Computed values

barium titanium tin oxide Ba3TiSn2O9 (P-3m1, #164) by rigid-ion Morse (force field) => bulk modulus K 157 GPa
La2NiPd3As4 (C222) by PBEsol => bulk modulus K 118 GPa
zirconium molybdenum vanadium silicide ZrMo2VSi4 (Pmm2, #25) by PET-MAD-S 1.6 (machine-learned potential) => bulk modulus K 152 GPa
lutetium scandium nitride LuSc2N (R-3m, #166) by MACE-MPA-0 (machine-learned potential) => bulk modulus K 85 GPa